Simulation summary

Formula & Symmetry & Theory & Result \\
\hline
BaRh3Pb6 & Cmcm & DFT (r2SCAN) & electric field gradient (EFG) Vzz at barium nuclei -2.69 ×10²¹ V/m²; Ba quadrupolar asymmetry parameter ηQ 0.54; abs(CQ) for Ba 15.3 MHz; position of the highest-frequency peak in the barium NQR spectrum 8.02 MHz \\
AuZnSb & F-43m & DFT (r2SCAN) & computed band gap including spin-orbit coupling 0.00 eV \\